WMo3SeTe7 in Pm, biaxial ε∥ = +2.4%, (001) plane | r²SCAN+rVV10 | calculated Eg: 0.00 eV
magnesium monosulfide in P63mc | HSE06@PBE | calculated Eg: 4.50 eV